| Compound | Symmetry | Theory | V/N [Å³/atom] |
|---|---|---|---|
| Y-Zn-Ga compound Y6ZnGa2 | #71 | DFT (r2SCAN) | 27.0 |